DFT results

Task: estimate the WC result for intermetallic Ta3Au2 [I4/mmm, No. 139] (remark: doubtful: it includes the strain energy of another functional's geometry).
Answer: formation energy per atom -0.17 eV per atom

Q: What does PBEsol give for vanadium niobium carbide (VNb2C2) [Immm, No. 71]?
A: The formation energy per atom is -0.56 eV per atom.

Task: estimate the SevenNet-l3i5 (machine-learned potential) result for titanite-type CaGe2O5 [C2/c, No. 15].
Answer: formation energy per atom -2.07 eV per atom

Q: What does r²SCAN+SOC give for calcium iridium nitride (CaIrN) [P42/mmc, No. 131]?
A: The formation energy per atom is -0.74 eV per atom.

Task: estimate the r²SCAN result for indium antimonate (InSbO4) [I41/amd, No. 141].
Answer: formation energy per atom -1.46 eV per atom

Task: estimate the LDA result for gold silicide (Au4Si) [Im-3m, No. 229].
Answer: formation energy per atom 0.03 eV per atom

Q: What does rVV10 give for HfZrSe3Te [P3m1, No. 156]?
A: The formation energy per atom is -1.16 eV per atom.

Task: estimate the PBEsol result for Mg3Te2Se [Immm, No. 71].
Answer: formation energy per atom -0.95 eV per atom